When Ti on the Ge site in ordered GeSe0.25S0.75 [P-1, no. 2] (alloy with ordered site occupancy, 2i crystallographic site with 3 adjacent sulfur atoms, 2.44 Å away on average) is calculated with r²SCAN+rVV10 (remark: the spin is unsure), the no. of unpaired e⁻ (charge +2) is 0.0, the no. of unpaired e⁻ (charge +1) is 1, the no. of unpaired e⁻ (charge 0) is 2, the no. of unpaired e⁻ (charge -2) is 2, the m_loc(Ti), q = +1, PAW-sphere projection is 0.88 μB and the m_loc(Ti), q = 0, PAW-sphere projection is 1.40 μB.